Calculated properties

compound & system & theory & smallest-magnitude principal value of the ¹⁴N hyperfine tensor [MHz] & ¹⁴N HFC principal value A_ii (second largest in magnitude) [MHz] & largest-magnitude principal component of the nitrogen-14 hyperfine interaction [MHz] & core-polarization correction to the ¹⁴N Fermi-contact hyperfine coupling [MHz] \\
\hline
β-trisilicon tetranitride & C_Si–P_Si, charge 0, spin 1/2, about C1 symmetry, nucleus: N with 1 C at 1.44 Å and 2 Si at 1.75 to 1.76 Å, 1.44 Å from the atom with the most spin & HSE06 & 3.59 & -6.08 & -6.42 & -2.04 \\